First-principles data

Compound; Space group; System; Functional; Remark; Result; measured
BiSb5Te9; -; sheet; WC; -; hole effective mass (harmonic mean over directions) 0.924 m_e; -
SrPbAsBr; Pmm2; -; revPBE; -; hole effective mass (harmonic mean over directions) 0.881 m_e; -
tetragonal Li₄NH; I4₁/a; +2% biaxial (100) strain at constant perpendicular cell length; DFT (PBE); -; hole effective mass (harmonic mean over directions) 2.545 m_e; -
orthorhombic Al₄PAs₂Sb; Pmm2; +1% (001) biaxial strain; r2SCAN meta-GGA; -; "hole effective mass (harmonic mean over directions) 0.367 m_e; ΔE vs. the undeformed cell 1.636 meV/atom; average of the two in-plane principal stresses (tension taken as positive) 1.113 GPa"; -
tetragonal CaSrTi₂O₆; P4/mmm; with the lattice vectors of CaSrHf₂O₆; DFT (PBEsol); doubtful; hole effective mass (harmonic mean over directions) 1.266 m_e; -
6H-SiC; P63mc; +1% uniaxial strain along [11-20]; AM05; -; hole effective mass (harmonic mean over directions) 0.618 m_e; SiC (6H, P63mc): hole mass = 1 m_e (p-type, Hall measurements)
cubic perovskite BaTiO₃; -; -4.5% (110) biaxial strain; DFT (PBEsol); -; "hole effective mass (harmonic mean over directions) 0.552 m_e; ΔE vs. the undeformed cell 69.33 meV/atom; average of the two in-plane principal stresses (tension taken as positive) -21.05 GPa"; -
tetragonal LuTaO₄; P4̄m2; -; DFT (PBE); -; hole effective mass (harmonic mean over directions) 1.523 m_e; -
monoclinic ordered AlP₀.₂As₀.₈; Cm; -; TPSS; -; hole effective mass (harmonic mean over directions) 0.275 m_e; -
orthorhombic ordered Hf₀.₇₅Zr₀.₂₅O₂; Amm2; uniaxial strain ε = +1.6% along [100]; optB88-vdW; doubtful; hole effective mass (harmonic mean over directions) 1.228 m_e; -
monoclinic AlTaO₄; C2/m; -1.2% (001) biaxial strain; DFT (PBEsol); -; "hole effective mass (harmonic mean over directions) 2.453 m_e; average of the two in-plane principal stresses (tension taken as positive) -5.040 GPa"; -
TaSbO5; Pm; -; DFT (PBE); -; "hole effective mass (harmonic mean over directions) 2.056 m_e; Hill shear modulus 64.65 GPa; VRH Young's modulus 172.9 GPa; Poisson's ratio from the Hill-averaged bulk and shear moduli 0.338; longitudinal wave velocity of the polycrystalline aggregate 6.403 km s⁻¹"; -